half-Heusler IrMnSb, (100) surface plane, terminated by MnSb over Ir; r2SCAN; work function: 4.16 eV
GeTe₂O₆ in P2₁/c, Te interstitial; r2SCAN with HSE06 band edges (remark: further charges may be stable); transition level above valence band (+4/+2): 0.99 eV; transition level below conduction band (+4/+2): 4.38 eV; transition level above valence band (+2/+1): 2.54 eV; transition level below conduction band (+2/+1): 2.84 eV; transition level above valence band (+1/0): 2.65 eV; transition level below conduction band (+1/0): 2.72 eV